According to r2SCAN+D3(BJ)+SOC, a (110)-oriented Hf$_{2}$MoPd surface (Fm-3m) (6.9 Å thick) has an electronic DOS in a window of about ±0.2 eV centered on the Fermi energy of 0.839 states/eV per atom.
At the r2SCAN level, ScNiAl$_{2}$ (Cmcm) shows an electronic DOS in a window of about ±0.2 eV centered on the Fermi energy of 0.387 states/eV per atom.
At the PBEsol level, SrCuMnGe$_{2}$ (I-4m2) shows an electronic DOS in a window of about ±0.2 eV centered on the Fermi energy of 0.523 states/eV per atom, a spin polarization P close to the Fermi level of -3.45 %, a modulus of rigidity (Hill average) of 47.02 GPa, an E$_{Hill}$ of 116.7 GPa, a c$_{11}$ of 145.8 GPa and a c$_{12}$ of 24.19 GPa.
According to PBEsol, a (100)-cut slab of RuAl$_{8}$ (roughly 13 Å in thickness, a {110} face of the cubic parent, outermost aluminum substituted with titanium) has an electronic DOS in a window of about ±0.2 eV centered on the Fermi energy of 0.839 states/eV per atom, a spin polarization P close to the Fermi level of -1.61 % and a maximum site-projected spin moment of 0.269 μ_B.
According to PBEsol, a (101)-oriented body-centered tetragonal elemental tin surface (I4/mmm) (12.8 Å thick) has an electronic DOS in a window of about ±0.2 eV centered on the Fermi energy of 0.616 states/eV per atom.
According to r2SCAN, the (100) surface of SrPtGa3 (I4mm) (13.1 Å film) (remark: doubtful) has an electronic DOS in a window of about ±0.2 eV centered on the Fermi energy of 0.413 states/eV per atom.
According to BLYP, the (11-20) surface of ZrTiAs2 (R3m) (3.7 Å film) has an electronic DOS in a window of about ±0.2 eV centered on the Fermi energy of 0.808 states/eV per atom.
According to LDA, a two-dimensional crystal of MgSc$_{2}$Br$_{6}$ (C2/m) (3-layer stack) has an electronic DOS in a window of about ±0.2 eV centered on the Fermi energy of 0.643 states/eV per atom.
At the LDA level, a sheet of NbBSe (R-3m) (1 layer) shows an electronic DOS in a window of about ±0.2 eV centered on the Fermi energy of 0.247 states/eV per atom.
According to r2SCAN+SOC, a (311)-oriented Cu3Au-type TiIr$_{3}$ surface (6.9 Å thick) has an electronic DOS in a window of about ±0.2 eV centered on the Fermi energy of 0.935 states/eV per atom.
At the LDA level, a two-dimensional crystal of MnSnS$_{4}$ (P2/m) (3-layer stack) shows an electronic DOS in a window of about ±0.2 eV centered on the Fermi energy of 0.231 states/eV per atom, a spin polarization P close to the Fermi level of -11.56 % and a maximum site-projected spin moment of 2.802 μ_B.
At the vdW-DF3-opt2 level, a (010)-oriented Au$_{4}$CuGa surface (Cmmm) (10.9 Å thick) shows an electronic DOS in a window of about ±0.2 eV centered on the Fermi energy of 0.324 states/eV per atom.
At the r2SCAN level, a (10-10)-oriented V$_{2}$Mo$_{3}$Cr$_{4}$ surface (P-3m1) (14.5 Å thick) shows an electronic DOS in a window of about ±0.2 eV centered on the Fermi energy of 0.639 states/eV per atom.
According to PBEsol, a (001)-oriented ZrIr$_{4}$Sn$_{6}$ surface (I-42m) (4.8 Å thick) has an electronic DOS in a window of about ±0.2 eV centered on the Fermi energy of 0.615 states/eV per atom.
According to LDA, a two-dimensional crystal of hafnium(IV) telluride (HfTe$_{2}$) (R-3m) (3-layer stack) has an electronic DOS in a window of about ±0.2 eV centered on the Fermi energy of 0.261 states/eV per atom.
At the PBEsol level, a (110)-oriented NbMoPd$_{4}$ surface (Pmmm) (6.8 Å thick) shows an electronic DOS in a window of about ±0.2 eV centered on the Fermi energy of 0.830 states/eV per atom.
At the mTASK level, a (10-10)-oriented TiCu$_{2}$ surface (P6/mmm) (7.3 Å thick) shows an electronic DOS in a window of about ±0.2 eV centered on the Fermi energy of 0.803 states/eV per atom.
At the r2SCAN+SOC level, La$_{2}$Pd$_{2}$In (P4/mbm) (remark: doubtful) shows an electronic DOS in a window of about ±0.2 eV centered on the Fermi energy of 0.542 states/eV per atom.
At the optB88-vdW level, a (100)-oriented Pd$_{4}$Au$_{2}$Cu$_{5}$ surface (C2/m) (19.2 Å thick) (remark: doubtful) shows an electronic DOS in a window of about ±0.2 eV centered on the Fermi energy of 0.310 states/eV per atom.
According to PBEsol, a (10-10)-oriented Al$_{5}$Si surface (P-62m) (4.2 Å thick) (remark: doubtful) has an electronic DOS in a window of about ±0.2 eV centered on the Fermi energy of 0.496 states/eV per atom.
According to PBEsol, a (10-10) film of Y3PtIn3Sn2 (about 13 Å thick (on the ordered crystal's own axes), with Pb for the outermost Sn) has an electronic DOS in a window of about ±0.2 eV centered on the Fermi energy of 0.347 states/eV per atom.
At the HSE06 level, a (111)-oriented Sc$_{2}$Rh$_{6}$B surface (Fm-3m) (9.1 Å thick) shows an electronic DOS in a window of about ±0.2 eV centered on the Fermi energy of 0.551 states/eV per atom.
At the PBEsol level, a (10-11)-oriented V$_{7}$W$_{6}$ surface (R-3m) (8.4 Å thick) shows an electronic DOS in a window of about ±0.2 eV centered on the Fermi energy of 1.198 states/eV per atom.
At the GAM level, CoTeI (Pmmn) shows an electronic DOS in a window of about ±0.2 eV centered on the Fermi energy of 0.567 states/eV per atom.
According to vdW-DF3-opt2, Sr$_{2}$CuO$_{2}$ClBr (I4mm) has an electronic DOS in a window of about ±0.2 eV centered on the Fermi energy of 0.121 states/eV per atom.
According to HSE06, a (010)-cut slab of TiMo$_{3}$ (roughly 9 Å in thickness, a {110} face of the cubic parent, outermost titanium substituted with tantalum) has an electronic DOS in a window of about ±0.2 eV centered on the Fermi energy of 0.573 states/eV per atom.
According to PBEsol, Hf$_{2}$ZrC$_{2}$N (P3m1) has an electronic DOS in a window of about ±0.2 eV centered on the Fermi energy of 0.169 states/eV per atom, a modulus of rigidity (Hill average) of 195.1 GPa, an E$_{Hill}$ of 466.2 GPa, a c$_{11}$ of 512.2 GPa, a c$_{12}$ of 123.1 GPa and a c$_{13}$ of 132.7 GPa.
At the PBEsol level, a (110)-oriented LuZn$_{2}$ surface (Imma) (3.7 Å thick) (remark: doubtful) shows an electronic DOS in a window of about ±0.2 eV centered on the Fermi energy of 0.905 states/eV per atom.
At the SOGGA level, the (11-20) surface of Sc4InAl (P-6m2) (9.8 Å film) shows an electronic DOS in a window of about ±0.2 eV centered on the Fermi energy of 1.286 states/eV per atom.
At the PBEsol level, the (111) surface of Pd2Ni6N (Fm-3m) (4.2 Å film) (remark: doubtful) shows an electronic DOS in a window of about ±0.2 eV centered on the Fermi energy of 1.541 states/eV per atom.
According to HSE06, TiTa$_{4}$W$_{5}$ (P4/mmm) has an electronic DOS in a window of about ±0.2 eV centered on the Fermi energy of 0.775 states/eV per atom.
At the PBEsol level, a (010)-oriented Ti$_{2}$Ta$_{4}$Nb surface (P-1) (12.2 Å thick) shows an electronic DOS in a window of about ±0.2 eV centered on the Fermi energy of 1.475 states/eV per atom.